Ba3Se2Po (space group P-3m1), neutral H interstitial (H_i), periodic cell with 24 atoms
functional: r²SCAN+D4
remark: doubtful: differences from other cells or methods may come from unequal k-meshes, smearings or other settings
largest spin moment on one atom: 0.415 μB

Ba2TiSnO6 (space group Fm-3m), neutral Ti interstitial, 40-atom cell
functional: DFT-r2SCAN
remark: doubtful
largest spin moment on one atom: 0.776 μB

copper cobalt germanium sulfide (space group I-42m)
functional: DFT-r2SCAN
remark: not the ground state
largest spin moment on one atom: 2.324 μB

SrNi2As2O8 (space group R-3)
functional: DFT-r2SCAN
largest spin moment on one atom: 1.687 μB